Computed values

rock-salt TaC (Fm-3m, No. 225), platinum incorporated on the tantalum sublattice / DFT-PBEsol (remark: not checked against measurements) / diagonal component of the isotropic elastic dipole tensor, P_11 = P_22 = P_33 (positive for lattice expansion): 1.8 eV
α-Al2O3, complex formed by yttrium incorporated on the aluminum sublattice and an aluminum vacancy, charge 0, spin 1/2, about C1 symmetry, nucleus: O with 3 Al at 1.87 to 1.98 Å, with the most spin / DFT-HSE06 (remark: a lower, rearranged state exists) / oxygen-17 hyperfine interaction tensor eigenvalue closest to zero: 70.7 MHz / ¹⁷O principal hyperfine coupling constant (middle by magnitude): 70.8 MHz / ¹⁷O A-tensor eigenvalue of largest magnitude: -305 MHz / A_iso^core(¹⁷O): 105 MHz
Ru (P63/mmc, No. 194), (0001) cleavage through a layer of substitutional Ge on Ru sites, Ge coverage 3.95 atoms nm⁻² or 1 per 4 primitive 1×1 cells, no net cell charge, cleavage through a 2.13 Å interlayer gap / PBEsol on rescaled r2SCAN geometries (remark: the same calculation in r2SCAN missed its lab check; may be of another magnetic state) / change in relaxed work of separation per Ge atom (bulk-to-surface segregation energy, negative if embrittling): -1.57 eV / relative change in relaxed work of separation with respect to the pure crystal: -16.4 %
Zn-on-Hf substitutional defect near the amorphous HfO2/amorphous InGa3Zn2O8 heterointerface, in a-HfO2 at 1.0 Å from interface 1, site with 5 bonds to O, E_F set at the a-InGa3Zn2O8 valence-band edge, against hcp Zn and hcp Hf phases / DFT-r2SCAN (remark: one site in one model; not checked against measurements) / defect formation energy E_f for q = 0: 8.69 eV / defect formation energy E_f for q = -1: 10.09 eV